First-principles data

SevenNet-0 (machine-learned potential) run on orthorhombic Li₂PdF₃Br in Amm2 finished: formation enthalpy = -1.81 eV per atom
PET-OMAD-S (machine-learned potential) run on Mg2BeHgZn2Te6 in C2 finished: formation enthalpy = -0.47 eV per atom
DFT (LDA) run on cubic ScAu₅ in F4̄3m finished: formation enthalpy = -0.29 eV per atom
DFT (LDA) run on orthorhombic CSi₂Ge₃ in Imm2 (remark: doubtful: it includes the strain energy of another functional's geometry) finished: formation enthalpy = 0.31 eV per atom
PET-OMAD-S (machine-learned potential) run on trigonal Lu₃Zr₂N₄ in P3̄m1 finished: formation enthalpy = -1.67 eV per atom
r²SCAN+rVV10 run on rhombohedral Cd₃Zn₄Te₇ in R3m finished: formation enthalpy = -0.50 eV per atom
PET-MAD-S 1.6 (machine-learned potential) run on tetragonal CuAgCl₂ in P4̄m2 finished: formation enthalpy = -0.57 eV per atom
HSE06+D3(BJ) run on monoclinic BiSbSeTe₂ in C2/m finished: formation enthalpy = -0.26 eV per atom